compound	symmetry	system	theory	remark	surface energy [J/m²]
(312)-oriented orthorhombic Ti₃AgAu₂Al₃ surface	Cmcm, orthorhombic	-	DFT (r2SCAN)	-	1.1
(10-10)-oriented hexagonal ErRh₂Si₃ surface	P6/mmm, hexagonal	differently terminated	DFT (PBEsol)	perhaps lowered by a distortion	1.5
(110)-oriented vacancy-ordered double perovskite Cs₂TeI₆ surface	-	-	DFT (r2SCAN)	-	0.1
(0001)-oriented trigonal Tc₃CO surface	P-3m1, trigonal	-	DFT (r2SCAN)	-	0.0
(013)-oriented orthorhombic Pt₂Al surface	Pnma, orthorhombic	-	DFT (r2SCAN)	-	1.7
(01-18)-oriented rhombohedral TiW₂C₂ surface	R-3m, rhombohedral	-	DFT (r2SCAN)	-	2.5
BaThO3	R3c	(10-14) surface	r²SCAN+rVV10	-	1.1
ZrCoGa2	I4mm	(101) surface	DFT (r2SCAN)	-	1.9
(210)-oriented gamma-Ge₃N₄ surface	-	-	DFT (r2SCAN)	-	2.2
(010)-oriented orthorhombic TaNiB surface	Cmcm, orthorhombic	nonmagnetic calculation	DFT (r2SCAN)	-	3.0
(100)-oriented monoclinic N₃SO₂F surface	Cc, monoclinic	-	r²SCAN+rVV10	-	0.2
(10-2)-oriented monoclinic As₂P₂S₇ surface	P2₁/c, monoclinic	-	r²SCAN+rVV10	-	0.2
(110)-oriented cubic V₄Mn₃Fe surface	Im-3m, cubic	-	DFT (r2SCAN)	-	2.3
(112)-oriented orthorhombic Zr₂VAl₃ surface	Cmcm, orthorhombic	-	DFT (r2SCAN)	-	2.0
(001)-oriented triclinic Rb₂PdGeO₄ surface	P-1, triclinic	-	DFT (r2SCAN)	may be polar	1.1
Tl4TiO4	I-4	(103) surface	r²SCAN+rVV10	-	0.4